| Crystal | Symmetry | System | Theory | Remark | Result | measured |
|---|---|---|---|---|---|---|
| TaN | P-62m, no. 189 | (10-10) surface, 12.0 Å slab | PBEsol | - | surface energy 3.00 J/m2 | - |
| Al2BAs3 | P3m1, no. 156 | (11-20) surface, 7.6 Å slab | PET-MAD-S 1.6 (machine-learned potential) | - | surface energy 0.70 J/m2 | - |
| hcp Ru | P6_3/mmc, no. 194 | (0001) surface, 8.6 Å slab | LDA | - | work function 5.13 eV | work function 5.52 eV (single crystal, (0001) face, photoemission) |
| WMo3S2Se6 | P3m1, no. 156 | neutral selenium self-interstitial, vs. pure elements, 36 atoms/cell | optB86b-vdW | doubtful: it includes the strain energy of another functional's geometry | defect formation energy 2.98 eV | - |
| delta-Pd2Al3 | P-3m1, no. 164 | neutral aluminum vacancy defect (11-fold site), 30-atom supercell, Pd-rich conditions | PBEsol | - | defect formation energy 1.32 eV | - |
| TaW7N8 | Pm, no. 6 | neutral nitrogen vacancy defect (site 8 of 8), vs. pure elements, 32 atoms/cell | PBEsol | - | defect formation energy 0.74 eV | - |
| In2Ga2AlP5 | Cm, no. 8 | (010) surface, 7.9 Å slab | r2SCAN | - | electron affinity 4.00 eV | - |
| P | - | antimony at a substitutional site in a sheet, +0.8% in-plane biaxial strain, 6.25% Sb doping | PBE | doubtful | ionization energy 4.86 eV | - |